First-principles data

formula	symmetry	case	theory	remark	result
Ba6Pd2Zn	P-31m	(11-20) surface, 15.7 Å film	HISS	-	near-Fermi-level density of states (DOS, window half-width ≈ 0.2 eV) 0.597 states/eV per atom
rhombohedral Al2InN3	No. 146	-	hybrid DFT (HSE06)	-	computed largest eigenvalue gap in the neighborhood of the Fermi level 3.255 eV; computed energy separation between the highest filled and lowest empty states 3.255 eV
L12 Ag3Au	-	-	OFR2	-	near-Fermi-level density of states (DOS, window half-width ≈ 0.4 eV) 0.273 states/eV per atom
orthorhombic Sc3Te4	No. 55	S_Te (4-fold site), substituted fraction x = 1/16	OFR2	-	near-Fermi-level density of states (DOS, window half-width ≈ 0.4 eV) 0.412 states/eV per atom
AgAuTe	C2/m	-	DFT (r2SCAN)	doubtful: it relaxed to a cell whose proportions differ from the given one's by over 8%	near-Fermi-level density of states (DOS, window half-width ≈ 0.4 eV) 0.139 states/eV per atom
rhombohedral Bi2Ge2Te5	No. 160	Al_Ge (site 2 of 2), substituted fraction x = 1/8	rVV10	-	substitution energy E_sub 0.06 eV
monoclinic In2NbO8Ta	No. 5	-	MN12-SX	-	computed bandgap 4.21 eV
hexagonal AgPt3	No. 187	V_Pt^× (next to 3 Ag and 9 Pt), 36-site supercell	hybrid DFT (HSE06)	-	near-Fermi-level density of states (DOS, window half-width ≈ 0.4 eV) 0.708 states/eV per atom
orthorhombic CSiTi3 (001) surface	No. 62	11.8 Å thick	N12	doubtful: it includes the strain energy of another functional's geometry	E_surf 2.71 J/m^2
orthorhombic AlIn2 (010) surface	No. 70	9.7 Å thick	N12	-	electron work function 3.74 eV
cubic Cs2H6IrK (110) surface	No. 225	9.3 Å thick	DFT-PBEsol	-	E_surf 0.34 J/m^2
tetragonal MoN4Ti4	No. 87	-	PET-MAD-S 1.6 (machine-learned potential)	-	V/N 10.4 Å3/atom
rhombohedral ScSe3Si	No. 148	2D slab, number of layers: 1	r2SCAN+D3(BJ)	-	EA 4.86 eV
Cd5Hg3Se6Te2	P1	neutral Hg vacancy (next to 4 Se), 32-atom cell, from the pure elements	AM05	doubtful: it includes the strain energy of another functional's geometry	formation enthalpy 2.20 eV
monoclinic PSbSnSr2	No. 11	-	r2SCAN+SOC	doubtful	directionally averaged hole effective mass (harmonic mean) 1.454 mₑ
orthorhombic Al3As4Ga2Sb (010) surface	No. 44	4.1 Å thick	DFT-PBEsol	-	EA 3.84 eV